Simulation summary

* wurtzite aluminum nitride, oxygen substituting for nitrogen next to zinc substituting for aluminum, spin-1/2 center with charge +1, near-Cs symmetry: hybrid DFT (HSE06) total aluminum spin population 0.00 electrons, total nitrogen spin population 0.95 electrons, total oxygen spin population 0.00 electrons, total zinc spin population 0.05 electrons
* α-alumina [R3̄c], germanium substituting for aluminum next to lanthanum substituting for aluminum, charge state 0, total spin 1/2, approximate point group C1: PBEsol on HSE06 geometries (remark: this charge is never the stable one) total aluminum spin population 0.02 electrons, total germanium spin population 0.37 electrons, total lanthanum spin population 0.00 electrons, total oxygen spin population 0.61 electrons